Q: What does r²SCAN give for Zn diffusion along the Σ17 (410)[001] symmetric tilt grain boundary in fcc Cu (remark: this method missed its lab check; may depend on the cell's width)?
A: The change in diffusion activation energy from bulk to boundary (direction of lowest activation energy) is -1.25 eV and the lowest grain-boundary diffusion activation energy relative to bulk, including the segregation energy is -1.44 eV.

Task: estimate the r²SCAN result for intergranular diffusion of Si along the Σ5 (001) twist grain boundary of fcc Ir (remark: this method missed its lab check; may depend on the cell's width).
Answer: change in diffusion activation energy from bulk to boundary (direction of lowest activation energy) -1.06 eV and lowest grain-boundary diffusion activation energy relative to bulk, including the segregation energy -1.82 eV

Task: estimate the r²SCAN result for Cl diffusion along the coincidence interface of Mo(110) with Si-terminated 3C-SiC(111) (periodic interface cell with 6:5 surface cells, 19.5° between the lattices, SiC strain 2.3% × 0.2%) (remark: this method missed its lab check; an idealized interface; may depend on the cell's width).
Answer: change in diffusion activation energy from bulk to boundary (direction of lowest activation energy) -0.63 eV and lowest grain-boundary diffusion activation energy relative to bulk, including the segregation energy -3.25 eV